Simulation summary

Compound  Symmetry  System  Method  Net spin moment of the cell [μB]  Largest spin moment on one atom [μB]
monoclinic InO₄V  C2/m, no. 12  Te_In (site 1 of 2), 25% Te-doped  BEEF-vdW  0.994  0.381